Calculated properties

## F in place of one Ru atom 2.2 Å below the Ru/Si-terminated CsCl-type RuSi(110) surface, F relaxes off the site
RPBE on rescaled rev-vdW-DF2 geometries results
remark: the same calculation in rev-vdW-DF2 missed its lab check on pure metals; metastable, as the impurity lies over 1 eV lower away from the site
ΔE for host + HF(g) → host with F replacing one Ru + ½ H₂(g) + Ru(s): 3.90 eV
E_segr from a like site at 4.2 Å depth to this site (negative if exothermic): -0.53 eV

## (2×1)-reconstructed Si(100) surface with each dimer atom capped by a single H, etch step (*O)2(*SiH)SiF + HF(g) + H2O(g) → (*O)(*SiH)SiF2 + *OH + H2O(g) (HF breaking the Si-O back bond, with H2O as the proton's relay; O inserted in two of its back bonds), 1.18 nm² supercell
r2SCAN+rVV10 results
remark: this method missed its lab check on barriers
activation energy from the adsorbed state: 0.70 eV
ETS (relative to separated reactants): -0.21 eV
E(TS) − E(adsorbed products): 0.74 eV